First-principles data

r2SCAN meta-GGA gives the (110) surface of PtPdZn4 in C2/m (13.4 Å film) a mean distance to the nearest neighbour of 2.618 Å, a distance between the film's outermost nuclei of 12.12 Å and a shortest distance between two atoms of 2.568 Å.